Simulation summary

Q: What does r2SCAN+rVV10 give for YIrTe (F-43m)?
A: The theoretical density is 9.87 g cm⁻³, the crystal binding energy relative to isolated atoms is 5.81 eV/atom and the DOS(EF) is 0.008 per eV per atom.

As measured, IrSbTe (P213) has a density of 11.2 g/cm³ (pyrite type, 298 K, ordered, X-ray density).
Q: What does SCAN give for IrSbTe (P2₁3)?
A: The theoretical density is 11.21 g cm⁻³.

Task: estimate the r²SCAN result for Y₄Sc₇ZrO₁₆ (Pm).
Answer: theoretical density 5.05 g cm⁻³, decomposition energy (negative if stable) 94 meV per atom, crystal binding energy relative to isolated atoms 7.01 eV/atom and DOS(EF) 0.13 per eV per atom

Measurements on HgCl2 (orthorhombic, Pnma) find a density of 5.44 g/cm³ (298 K).
Task: estimate the rev-vdW-DF2 result for HgCl2 (Cmce).
Answer: theoretical density 5.27 g cm⁻³ and decomposition energy (negative if stable) 9 meV per atom

Task: estimate the r2SCAN+rVV10 result for Cu2AuNbTe4 (P-42m).
Answer: theoretical density 7.13 g cm⁻³, decomposition energy (negative if stable) -7 meV per atom and crystal binding energy relative to isolated atoms 3.92 eV/atom

Q: What does vdW-DF3-opt2 give for La₄ON₂ (R3̄m)?
A: The theoretical density is 6.86 g cm⁻³, the decomposition energy (negative if stable) is 26 meV per atom and the DOS(EF) is 0.71 per eV per atom.

Q: What does r²SCAN give for double perovskite Sr₂MgOsO₆?
A: The theoretical density is 6.61 g cm⁻³, the decomposition energy (negative if stable) is -49 meV per atom, the crystal binding energy relative to isolated atoms is 5.52 eV/atom and the DOS(EF) is 0.34 per eV per atom.

As measured, Ti2O3 (α-Al2O3 type, R-3c) has a density of 4.578 g/cm³ (300 K, X-ray density).
Q: What does r2SCAN+U give for Ti₂O₃ (Cc)?
A: The theoretical density is 4.40 g cm⁻³ and the decomposition energy (negative if stable) is 10 meV per atom.